First-principles data

| Formula | Space group | Case | Method | Remark | Result |
|---|---|---|---|---|---|
| tetragonal LaOF | P4/nmm, #129 | same cell size and shape as PrOF | MACE-MPA-0 (machine-learned potential) | without LO-TO splitting | maximum zone-center phonon frequency (no LO-TO splitting) 493 cm-1 |
| Sc7InN8 | I4/mmm | - | SevenNet-l3i5+D3(BJ) (machine-learned potential) | - | shear modulus (VRH average) 134.5 GPa; Hill-averaged Young's modulus 332.1 GPa; elastic tensor component C11 390.9 GPa; elastic tensor component C12 116.7 GPa; elastic tensor component C13 118.1 GPa; elastic tensor component C33 389.2 GPa |